First-principles data

We ran LAK + Landauer transport on the bcc W Σ3 (112)[1-10] coherent twin boundary with Mg at the boundary (substituting for W, 1.36 solute atoms per nm²) (remark: the same calculation in r2SCAN missed its lab check on pure metals' clean boundaries; the functionals differ widely on the added resistance; may not be converged) and found that its ΔRA relative to the clean boundary is 0.33 fΩ m², its specific resistance (resistance × area) is 1.43 fΩ m², its mean electron reflectivity is 51.2 % and its Landauer conductance divided by cross-sectional area is 0.3570 ×10¹⁵ S/m².
When F at the (11-22)[1-100] symmetric tilt grain boundary in hcp Ru (substituting for Ru, 1.06 solute atoms per nm²) is calculated with PBEsol + Landauer transport (remark: the same calculation in r2SCAN missed its lab check on pure metals' clean boundaries; may not be converged), the ΔRA relative to the clean boundary is 0.094 fΩ m², the specific resistance (resistance × area) is 0.487 fΩ m², the mean electron reflectivity is 44.9 % and the Landauer conductance divided by cross-sectional area is 0.9215 ×10¹⁵ S/m².
We ran LAK + Landauer transport on scandium at a coherent Σ3 (111)[1-10] twin boundary in face-centered cubic copper (substituting for Cu, 1.51 solute atoms per nm²) (remark: the same calculation in r2SCAN missed its lab check on pure metals' clean boundaries; the solute hardly binds there; the solute's site lies off the boundary plane; may not be converged) and found that its ΔRA relative to the clean boundary is 0.124 fΩ m², its specific resistance (resistance × area) is 0.149 fΩ m², its mean electron reflectivity is 14.3 % and its Landauer conductance divided by cross-sectional area is 0.9561 ×10¹⁵ S/m².